Simulation summary

1. regular Si-O bond near the interface of amorphous-SiO2-supported orthorhombic Hf0.5Zr0.5O2(100), 0.6 Å into the amorphous SiO2 from interface 1, total charge 0, reaction: among the atoms of Si-O + NH3, a step that breaks Hf-O, Hf-O and N-H and forms Hf-O and O-H: HSE06 (remark: one path at one site in one model; a more direct path may be much lower; not checked against measurements) transition-state energy relative to the isolated neutral site and gas-phase NH3 1.33 eV